First-principles data

r²SCAN predicts that orthorhombic intermetallic Y₅Pt₂In₄ (Pbam) has a plasma frequency anisotropy ωp,mid/ωp,max along the principal axes of 0.56, a solar absorption efficiency of a flat surface of 43 %, a visible light transmittance of a film 10 nm thick of 25 %, a LSPR quality factor −ε′/ε″ (λ = 633 nm) of 0.00, a reflectance R at λ = 633 nm of 53 % and a 633 nm reflectivity contrast between light polarizations of 5 points.